Computed values

LDA predicts that Mn₃Co₃AsSb₂ (P6̄2m) (remark: doubtful: it includes the strain energy of another functional's geometry) has a formation enthalpy of 0.07 eV atom⁻¹.
GGA-PBEsol predicts that HfZrCN (P2₁/m) has a formation enthalpy of -1.52 eV atom⁻¹.
GGA-PBEsol predicts that PtZnGa₂Al₂ (R3m) has a formation enthalpy of -0.36 eV atom⁻¹.
LDA predicts that zinc incorporated on the aluminum sublattice in ScAlN₂ (R3̄m) (1-in-8 replacement) (remark: doubtful: it includes the strain energy of another functional's geometry) has a substitution energy of 3.92 eV.